compound  space group  method  energy of formation [eV per atom]
Mn3AlC  Pm-3m  MACE-MPA-0 (machine-learned potential)  -0.26